{"compound": "La2AgC", "space_group": "Cmcm", "method": "r2SCAN", "second-order elastic constant C44 [GPa]": 19.0, "second-order elastic constant C55 [GPa]": 24.4, "second-order elastic constant C66 [GPa]": 17.1}
{"compound": "Ba3ThSe5S2", "space_group": "Imm2", "method": "r²SCAN + spin-orbit coupling", "spin-orbit-induced spin splitting in the valence band [meV]": 86, "CB spin splitting [meV]": 0.00}